fivefold site of ScF₃(100), ligand transfer F* + AlCl(CH3)2 → CH3* + AlFCl(CH3), which hands CH3 to a top Sc atom (originally bonded to 5 F; already with 2 CH3 in place of as many F), A = 1.62 nm² per surface cell / HSE06-D3(BJ)//r2SCAN+rVV10 (remark: not checked against measurements; a ligand lies under the surface in that form) / E_rxn for the most stable form of the surface found, isolated reactants to isolated products: 0.89 eV
reaction Rh(acac)(cod)* + O* → Rh(acac)* + cyclo[CH(O)CH2CH2CHCHCH2CH2CH]* on Rh(100), acac: acetylacetonate, cod: 1,5-cyclooctadiene / optB88-vdW//rev-vdW-DF2 (remark: this method puts whole depositions too far uphill) / surface reaction energy ΔE, each adsorbate in its own cell: 0.45 eV
Zn₂SiO₄ glass, reaction Zn-O + HCl → Zn-Cl + H-O of one molecule with one Zn-O bond, at one 3.36 Å bond chosen for a low-lying TS, where the attacked Zn has 3 O neighbors and the leaving O has 1 Si and 2 Zn, at 64°, 113° and 139° to the bond / rev-vdW-DF2 on r2SCAN+rVV10 geometries (remark: the same calculation in r2SCAN+rVV10 missed its lab check on reaction energies; a learned potential made the glass; other bonds change too; the search is unsure in glasses with a metal; the molecule falls apart with no barrier; the attacked bond doesn't fully break; counted from a lower form of the glass) / energy change on reaction, starting from the free gas and the gas-free glass (negative when favoured): -1.70 eV
reaction HfH(NH2)CpCl2* → HfH(NH2)Cl2* + (Cp)* on Hf/N-terminated HfN(100) / r2SCAN+rVV10//rev-vdW-DF2 (remark: this method puts whole depositions too far uphill) / surface reaction energy ΔE, each adsorbate in its own cell: -0.34 eV